Computed values

* tetragonal Nb5W4Mo (P4/mmm): r²SCAN ε″ (interband, 0.5 eV) 44, ε″ (interband, 0.75 eV) 29, ε″ (interband, 1 eV) 24, ε″ (interband, 1.25 eV) 24, ε″ (interband, 1.5 eV) 26, ε″ (interband, 2 eV) 18
* cubic Na10Be4Si4O17 (P-43m): r²SCAN stiffness coefficient c11 135 GPa, stiffness coefficient c12 46.1 GPa, stiffness coefficient c44 36.1 GPa
* CoSb2O3Br2 (P-1): r2SCAN+U+rVV10 stiffness coefficient c45 0.8 GPa, stiffness coefficient c46 0.1 GPa, stiffness coefficient c56 0.9 GPa
* tetragonal Mg3Pt12Zn (P4/mmm): r²SCAN modulus of rigidity (G) 82.7 GPa, E-modulus 220 GPa, Poisson's coefficient ν 0.33, crystallographic density Dx 17.1 g cm⁻³, bulk modulus under hydrostatic loading 212 GPa, elastic anisotropy index Aᵁ 0.61
* BaMgIn (Pnma): r²SCAN atomic volume 33.5 Å3/atom
* tetragonal Sr2CaGaO (P4/mmm): r2SCAN+rVV10 Ga 4s PDOS per atom integrated over occupied states 1.6, occupied Ga 4s band center relative to the Fermi level -5.46 eV, Ga 4p PDOS per atom integrated over occupied states 3.5, occupied Ga 4p band center relative to the Fermi level -0.81 eV, O 2p PDOS per atom integrated over occupied states 5.4, occupied O 2p band center relative to the Fermi level -4.38 eV
* orthorhombic CsLaMnS3 (Cmcm): r2SCAN+rVV10 energy offset ΔE to the next same-spin valence band 0.00 eV
* rhombohedral Ca2YBiO6 (R-3): r²SCAN stiffness coefficient c11 243 GPa, stiffness coefficient c12 101 GPa, stiffness coefficient c13 70.9 GPa, stiffness coefficient c33 169 GPa, stiffness coefficient c44 67.6 GPa, stiffness coefficient c14 -7.1 GPa